Simulation summary

Q: What does transition-state theory on r2SCAN+rVV10 give for the reaction O-H* + Mo(cht)(CO)3 → O-Mo(CO)3(cht·H)* (Mo(cht)(CO)3 = tricarbonyl(cycloheptatriene)molybdenum) at a full inhibitor layer of (dimethylamino)trimethylsilane (bound by SiMe3(NMe2) + H* → SiC3H9* + C2H7N; 2.8 per nm²) on amorphous SiO2 with 4.1 OH per nm² (1.45 nm² cell, gas at 10 Pa) (remark: not checked against measurements; an upper limit; from a constrained structure, not a true saddle; one patch of a glass that a learned potential made; the final products' energy is unknown; the slab has a lower form; the true top may be higher; with estimated vibrations)?
A: The log10 of the net turnover frequency in s⁻¹ at 150 °C, neglecting competing reactions is -22.3, the log10 of the net turnover frequency in s⁻¹ at 250 °C, neglecting competing reactions is -18.3 and the log10 of the net turnover frequency in s⁻¹ at 350 °C, neglecting competing reactions is -15.6.